First-principles data

diffusion of Re along the coincidence interface between Ir(111) and Ti-terminated TiN(111), matched at 16:13 surface cells, rotated by 13.9°, TiN strained by 0.8% and 0.8%; DFT-r2SCAN (remark: this method missed its lab check; an idealized interface); energy of the substitutional Re above the most stable state of Re there: 0.00 eV